Within DFT-PBEsol, HfZrTiN3 (space group P3m1, no. 156) (+2.25% biaxial strain in the (0001) plane) is found to have a lattice strain perpendicular to the (0001) planes of -1.790 %.

Within DFT (r2SCAN), MgZnHf2O6 (space group R3) (-2.4% biaxial strain in the (0001) plane) is found to have a lattice strain perpendicular to the (0001) planes of 1.960 %.

CdSnSb2 (space group R3m) (-3% biaxial strain in the (0001) plane) was studied in DFT-PBEsol, where its lattice strain perpendicular to the (0001) planes equals 2.668 %.

hexagonal cadmium telluride (-1% biaxial strain in the (0001) plane) was studied in DFT-PBE, where its lattice strain perpendicular to the (0001) planes equals 0.737 %.

MoReS2Se2 (space group P-6m2, no. 187) (+1.5% biaxial strain in the (0001) plane) was studied in r2SCAN+D3(BJ), where its lattice strain perpendicular to the (0001) planes equals -1.305 %.

TaWS4 (space group P-3m1, no. 164) (+1.2% biaxial strain in the (0001) plane) was studied in PBE+D3(BJ), where its lattice strain perpendicular to the (0001) planes equals -0.304 %.

Within DFT (LDA), Sc2In2GaN5 (space group R3m, no. 160) (-0.75% biaxial strain in the (0001) plane) is found to have a lattice strain perpendicular to the (0001) planes of 0.433 %.

Within DFT-PBEsol, Sc2Ni2SnS (space group R3m) (-2% biaxial strain in the (0001) plane) is found to have a lattice strain perpendicular to the (0001) planes of 1.378 %.

Within DFT (r2SCAN), Ti3Nb3Al2C4 (space group P-3m1, no. 164) (+2% biaxial strain in the (0001) plane) is found to have a lattice strain perpendicular to the (0001) planes of -1.158 %.

Within DFT-PBEsol, TiAl3O6 (space group R3, no. 146) (+2.25% biaxial strain in the (0001) plane) is found to have a lattice strain perpendicular to the (0001) planes of -1.542 %.

Within DFT-PBEsol, ordered Sn0.3Ge0.6Si0.1 (space group R3m, no. 160) (+1% biaxial strain in the (0001) plane) is found to have a lattice strain perpendicular to the (0001) planes of -0.450 %.

CsKHfF6 (space group P3m1, no. 156) (-2.4% biaxial strain in the (0001) plane) was studied in DFT-PBEsol, where its lattice strain perpendicular to the (0001) planes equals 2.285 %.